First-principles data

| Formula | Space group | Method | Remark | ΔE_mix vs. C2/m SiGe and C2/m SiC [meV/atom] |
|---|---|---|---|---|
| Si4Ge3C | Cm | LDA | doubtful: it includes the strain energy of another functional's geometry | 152.3 |